Calculated properties

orthorhombic SnHfO$_3$ (space group Pnma) by r2SCAN => ρ$_{calc}$ 8.08 g/cm³, decomposition energy (negative if stable) 191 meV per atom, cohesive energy per atom 6.28 eV per atom